PBEsol predicts that NaLa2TaS4O2 (P1) (remark: doubtful: the cell and its end members may not have kept one structure) has an enthalpy of mixing ΔH_mix from the R3 end members NaLa2TaO6 and NaLa2TaS6 of -62.72 meV per atom. PET-MAD-S 1.6 (machine-learned potential) predicts that CaHgI2 (R-3m) has an E_f of -1.4 eV per atom. rVV10 gives Ag5Sn (R32) (+3.6% biaxial strain parallel to (10-10), zero out-of-plane strain) a density of states N(E) averaged over approximately E_F ± 0.2 eV of 0.286 states/eV per atom. r²SCAN predicts that ordered BiOCl0.5I0.5 (P4mm) has a CBM effective mass of 0.38 m₀. PET-MAD-S 1.6 (machine-learned potential) gives ordered In0.5Ga0.25Al0.25Se (C2) an atomic volume of 28 Å^3/atom. HSE06 predicts that Ga2AlNAs2 (P3m1) has a bulk modulus B of 88 GPa. r²SCAN predicts that Ta3W2N5 (P-6m2) (in the Ta3Nb2N5 lattice) has a density of states N(E) averaged over approximately E_F ± 0.2 eV of 0.352 states/eV per atom. PBEsol predicts that Mg6Se2TeS3 (P1) has a calculated smallest direct gap of 2.422 eV. PBEsol+D3(BJ) gives In2Ga2Te3Se3 (Cm) (remark: doubtful: it includes the strain energy of another functional's geometry) an enthalpy of mixing ΔH_mix from the Cmc21 end members InGaSe3 and InGaTe3 of 20.79 meV per atom. r²SCAN gives CdPbN2 (I-42d) a minimum optical phonon frequency ω_min at the Γ point (imaginary modes negative) of 85.17 cm-1. vdW-DF-cx predicts that SrFe2SiP (I4mm) (in the CaFe2SiP lattice) has a density of states N(E) averaged over approximately E_F ± 0.2 eV of 0.721 states/eV per atom. SevenNet-0 (machine-learned potential) predicts that K4SeSO6 (P3m1) has a Debye characteristic temperature from elastic data of 178.2 K.